* cubic GaMn8Ti7 in Pm-3m, double counting: fixed, bands: r2scan, kelvin: 600: r²SCAN+DMFT at 600 K with a fixed double counting, paramagnetic theoretical paramagnetic-phase band gap from dynamical mean-field theory 0.0 eV, largest long-lived local moment along one axis in paramagnetic DMFT 0.53 μ_B, largest single-axis instantaneous local moment from dynamical mean-field theory 1.93 μ_B
* MgZrFe2Co2 in Imm2, double counting: fixed, bands: r2scan, kelvin: 600: r²SCAN+DMFT at 600 K with a fixed double counting, paramagnetic theoretical paramagnetic-phase band gap from dynamical mean-field theory 0.0 eV, largest long-lived local moment along one axis in paramagnetic DMFT 1.25 μ_B, largest single-axis instantaneous local moment from dynamical mean-field theory 2.09 μ_B
* trigonal Fe2CrV3 in P-3m1, double counting: fixed, bands: pbesol, kelvin: 600: PBEsol+DMFT at 600 K with a fixed double counting, paramagnetic theoretical paramagnetic-phase band gap from dynamical mean-field theory 0.0 eV, DMFT mass enhancement 1.65, γ_DMFT per f.u. 37.4 mJ/(mol K²), largest long-lived local moment along one axis in paramagnetic DMFT 0.59 μ_B, largest single-axis instantaneous local moment from dynamical mean-field theory 1.93 μ_B
* cubic GaMn3Ti4 in Im-3m, double counting: fixed, bands: pbesol, kelvin: 600: PBEsol+DMFT at 600 K with a fixed double counting, paramagnetic theoretical paramagnetic-phase band gap from dynamical mean-field theory 0.0 eV, DMFT mass enhancement 1.38, γ_DMFT per f.u. 26.6 mJ/(mol K²), largest long-lived local moment along one axis in paramagnetic DMFT 0.43 μ_B, largest single-axis instantaneous local moment from dynamical mean-field theory 1.94 μ_B